{"formula": "ZrCd₂Tl(001)", "sg": "P4/mmm", "xc": "r²SCAN", "surface energy per unit area [J/m^2]": 1.1}
{"formula": "CdSi₂As₂", "sg": "I4₁/amd", "xc": "r²SCAN", "D_calc [g/cc]": 4.53, "decomposition energy (negative if stable) [meV/atom]": 86, "cohesive energy [eV atom⁻¹]": 3.31, "DOS(E_F) [per eV per atom]": 0.11}
{"formula": "iron sesquioxide", "sg": "Imm2", "expt.": "Fe2O3 (haematite, R-3c): density = 5.2 g/cm³", "xc": "r2SCAN+U", "D_calc [g/cc]": 4.81, "decomposition energy (negative if stable) [meV/atom]": 71}
{"formula": "Li₁₁N₄", "sg": "P-6m2", "xc": "r²SCAN", "ΔE_f [eV atom⁻¹]": -0.4}
{"formula": "Cs2K2BeP2", "sg": "R-3m", "xc": "LAK", "D_calc [g/cc]": 2.67, "decomposition energy (negative if stable) [meV/atom]": 11}
{"formula": "AgAuI₄", "sg": "P2₁/c", "xc": "HSE06+D3", "calculated bandgap energy [eV]": 0.6}
{"formula": "CaScNi₄", "sg": "F-43m", "xc": "r²SCAN", "atomic volume [A^3/atom]": 14}
{"formula": "MnTi6TeO16", "sg": "Pmmm", "xc": "r2SCAN+U", "ΔE_f [eV atom⁻¹]": -2.8}
{"formula": "CsLuSn", "sg": "P4/nmm", "xc": "r²SCAN", "net magnetic moment μ [μ_B/atom]": 0.0}
{"formula": "NaSr₂Cu₃As₃", "sg": "P-62m", "xc": "r2SCAN+rVV10", "net magnetic moment μ [μ_B/atom]": 0.0}
{"formula": "BaCu₂TiSe₄", "sg": "Pbcm", "xc": "HSEsol", "ΔE_f [eV atom⁻¹]": -1.2}
{"formula": "Zr₃Ni₃Sb₄", "sg": "I-43d", "xc": "r2SCAN+rVV10", "ΔE_f [eV atom⁻¹]": -0.7}